amorphous Zn<sub>2</sub>SiO<sub>4</sub> network, reaction Si-O + NH3 → Si-NH2 + H-O of one molecule with one Si-O bond, at one 1.61 Å bond picked as typical, with the attacked Si bonded to 4 O, and the leaving O to 1 Si and 2 Zn at angles of 108° and 143° to the bond, at the transition state / r²SCAN+rVV10 (remark: a learned potential made the glass; other bonds change too; the attacked bond doesn't fully break) / partial charge of the attacked silicon from Bader analysis 3.19 e / Bader effective charge of the departing O atom -1.42 e / Bader charge on the N atom of the molecule -1.48 e / net atomic charge of the transferred H from Bader analysis 0.64 e